DFT results

We ran r2SCAN+D3(BJ) on Zr4SO3H4Br4 in R3m and found that its hole mass (harmonic mean over directions) is 1.992 m_e and its energy of mixing from ZrSHBr and ZrOHBr in the R3m structure is 11.44 meV/atom. We ran PBEsol on Zn4As5P3 in P1 and found that its hole mass (harmonic mean over directions) is 0.612 m_e, its median energy of the optical transitions is 3.780 eV and its energy of mixing from ZnP2 and ZnAs2 in the Pna21 structure is 18.56 meV/atom. We ran rVV10 on a free-standing 2D crystal of NiO2 in P63mc (4 monolayers) (remark: doubtful: two programs disagree under rVV10) and found that its hole mass (harmonic mean over directions) is 2.902 m_e. We ran PBEsol on Pb4CdTeSSe3 in Pm and found that its hole mass (harmonic mean over directions) is 0.264 m_e and its energy of mixing from Pb4CdS2Se3 and Pb4CdTe2Se3 in the R3m structure is 9.592 meV/atom. We ran r²SCAN on Sr2AcYO4I2 in Amm2 (remark: doubtful) and found that its hole mass (harmonic mean over directions) is 1.887 m_e. When ordered Sr0.5Ca0.5BiO3 in R3 is calculated with PBEsol+D3, the hole mass (harmonic mean over directions) is 1.389 m_e, the shear modulus (Hill average) is 46.32 GPa, the Young's modulus (Hill average) is 121.0 GPa, the highest zone-centre vibration of the computed cell is 512.0 cm⁻¹, the Poisson's ratio (Hill average) is 0.306 and the longitudinal speed of sound in a polycrystal is 4.926 km/s. We ran PBEsol+D3(BJ) on MgCu2SiS2Te2 in Fmm2 and found that its hole mass (harmonic mean over directions) is 0.427 m_e. When a free-standing 2D crystal of CrS2 in R3m (2 monolayers) is calculated with LDA, the hole mass (harmonic mean over directions) is 2.973 m_e. When a free-standing 2D crystal of PoHgSe2 in C2/m (1-layer slab) is calculated with MGGAC, the hole mass (harmonic mean over directions) is 2.608 m_e. When a free-standing 2D crystal of ZrS2 in R-3m (3 monolayers) is calculated with r2SCAN+D3(BJ)-ATM, the hole mass (harmonic mean over directions) is 0.295 m_e. When ordered ZrSe0.5Te0.25S1.25 in Cm is calculated with r2SCAN+D3(BJ), the hole mass (harmonic mean over directions) is 0.391 m_e, the shear modulus (Hill average) is 22.46 GPa, the Young's modulus (Hill average) is 54.78 GPa, the energy of mixing from Zr2SeTe3 and Zr2SeS3 in the Pm structure is 9.641 meV/atom and the Poisson's ratio (Hill average) is 0.219. We ran GAM on HfZr3Se8 in R-3m and found that its hole mass (harmonic mean over directions) is 0.270 m_e. We ran PBEsol on wolframite-type MgMoO4 (remark: doubtful) and found that its hole mass (harmonic mean over directions) is 2.919 m_e. When BeAg2SiSe4 in I-4 is calculated with HLE17 (remark: doubtful), the hole mass (harmonic mean over directions) is 1.090 m_e. We ran r2SCAN+D4 on MgHg2ZnTe4 in R3m and found that its hole mass (harmonic mean over directions) is 0.104 m_e. We ran r2SCAN+rVV10 on Mo2SSe2Te in Cm and found that its hole mass (harmonic mean over directions) is 1.219 m_e. We ran PBEsol on MgAl2S2Se2 in P1 (remark: doubtful) and found that its hole mass (harmonic mean over directions) is 1.386 m_e. We ran r²SCAN on In2Ga7BN10 in P1 and found that its hole mass (harmonic mean over directions) is 0.407 m_e and its energy of mixing from InGa4N5 and InB4N5 in the Cm structure is 49.68 meV/atom. When ordered WSTe0.25Se0.75 in Cm is calculated with r2SCAN+D3(BJ) (remark: doubtful), the hole mass (harmonic mean over directions) is 0.765 m_e. We ran N12 on ordered Si0.75Ge0.25SSe in P1 (remark: doubtful) and found that its hole mass (harmonic mean over directions) is 1.966 m_e. We ran HSEsol on CdBeZnHgTe4 in I-4 and found that its hole mass (harmonic mean over directions) is 0.224 m_e. We ran PBEsol+D3 on SrAsO3 in C2/m (remark: doubtful) and found that its hole mass (harmonic mean over directions) is 0.694 m_e. When KAuCl2 in P63/mmc is calculated with r²SCAN (remark: doubtful), the hole mass (harmonic mean over directions) is 2.327 m_e. We ran PBEsol on Rb2PdH2 in I4/mmm and found that its hole mass (harmonic mean over directions) is 1.918 m_e, its shear modulus (Hill average) is 8.28 GPa, its Young's modulus (Hill average) is 21.24 GPa, its elastic constant C11 is 29.30 GPa and its elastic constant C12 is 13.77 GPa. We ran MVS on Ca3Nb2O8 in C2/m (remark: doubtful) and found that its hole mass (harmonic mean over directions) is 2.491 m_e. We ran r2SCAN-L on Pb4SSe3 in C2/m (remark: doubtful) and found that its hole mass (harmonic mean over directions) is 0.159 m_e. We ran WC on Au8SiGeO8 in P-4 and found that its hole mass (harmonic mean over directions) is 1.351 m_e. We ran r²SCAN on CoPS in Pca21 (remark: doubtful) and found that its hole mass (harmonic mean over directions) is 0.518 m_e. When BiSb7O14 in P1 is calculated with TPSS (remark: doubtful), the hole mass (harmonic mean over directions) is 2.104 m_e. We ran HSE06 on GaAl4N2P3 in I-4m2 (remark: doubtful) and found that its hole mass (harmonic mean over directions) is 0.367 m_e. We ran rMS-RPBEl on HfZr2TiS2O6 in C2 (remark: doubtful) and found that its hole mass (harmonic mean over directions) is 1.030 m_e. We ran SCAN+rVV10 on Ag2HgBr4 in I-4 and found that its hole mass (harmonic mean over directions) is 0.688 m_e.